First-principles data

Within r2SCAN+rVV10, Cu2FeI4 (I-42m) is found to have a volume of 30 Å3/atom.
Within r2SCAN+rVV10, G-phase Sc$_6$Ni$_{16}$Ge$_7$ is found to have a photon-energy span of the hyperbolic band of 0.00 eV, a CIELAB chroma of 5, a CIE L* of 77, an a* (CIE 1976 L*a*b*) of 1, a yellowness (b*) of 5 and a smallest eigenvalue of the plasma frequency tensor of 2.95 eV.
Within HSE, In$_4$SnSe$_8$ (#81) is found to have a computed direct gap E$_g$^dir of 1.56 eV and a computed band gap including spin-orbit coupling of 1.45 eV.
ScMg$_2$Ni (#139) was studied in r²SCAN, where its r2SCAN plasma frequency equals 4.87 eV, its line resistivity at 8 nm linewidth and 300 K (square cross-section, r2SCAN) equals 27.9 uOhm cm, its ρ$_{ph}$(77 K) from Ziman's resistivity formula equals 3.23 uOhm cm, its Drude relaxation time at 300 K (r2SCAN) equals 11.4 fs, its temperature coefficient of resistivity (TCR) due to electron-phonon scattering at 300 K, calculated with r2SCAN equals 0.356 % per K and its r2SCAN electrical resistivity anisotropy ratio (max/min) equals 1.31.
Cu$_4$Mo$_5$O$_{17}$ (#2) was studied in r2SCAN+U, where its bulk modulus equals 78 GPa.
Within r²SCAN, Mg$_3$TcN$_4$ (#31) is found to have a square root of the Fermi-surface average of v_F² of 0.65 10⁵ m/s, a ħω_p,a of 0.31 eV, an unscreened plasma frequency along b of 0.44 eV and an ω$_p$ (E ∥ c) of 0.62 eV.
Within Boltzmann equation in r2SCAN+rVV10, with As's mass set to 168, AgAl$_3$As$_2$Te$_2$ (#115) (temperature: 300, mass of: As, mass: 168.0) is found to have a share of κ$_{lat}$ due to interband phonon tunnelling at 300 K (r2SCAN, Boltzmann equation, mass substitution on one element) of 2.46 %, a four-phonon contribution to the total scattering rate of heat-carrying phonons at 300 K with one element's mass modified (BTE, r2SCAN) of 21.8 %, a Λ$_{50}$ at 300 K (phonon BTE, r2SCAN, mass of one element changed) of 20.5 nm, an a-axis lattice thermal conductivity κ$_{lat}$ at 300 K with mass substitution on one element (r2SCAN, phonon BTE) of 3.97 W/m-K, a r2SCAN lattice thermal conductivity κ$_{lat}$ in the b direction at 300 K from the Boltzmann transport equation with one element's mass altered of 3.97 W/m-K and a κ$_L$ along c at 300 K (r2SCAN BTE, mass of one atomic species changed) of 1.18 W/m-K.
Within r²SCAN, Sr$_2$Al$_2$SiO$_7$ (#35) (temperature: 300) is found to have a c-axis phonon thermal conductivity κ$_{ph}$ at T = 300 K (Boltzmann transport equation, r²SCAN meta-GGA) of 3.50 W/m-K.
SrCaZn$_3$ (#63) was studied in r2SCAN+rVV10, where its G equals 16 GPa and its Young modulus equals 42 GPa.
A (013) slab of SbTeS$_3$ (#11) was studied in r2SCAN+rVV10 (remark: perhaps lowered by a distortion), where its surface energy per unit area equals 0.1 J m-2.
CdGaON (#26) was studied in HSE, where its computed direct gap E$_g$^dir equals 0.33 eV.
The (010) surface of La2ZnTiO6 (P21/c) was studied in GGA-PBEsol, where its surface energy per unit area equals 1.1 J m-2.